Formula  Space group  Theory  Remark  Highest phonon wavenumber at q = 0 (without LO–TO splitting) [1/cm]
Na2PdH6  Fm-3m  PET-MAD-S 1.6 (machine-learned potential)  without LO-TO splitting  2069
tetragonal CaAuNiGe2  I-4m2  DFT (PBEsol)  without LO-TO splitting  242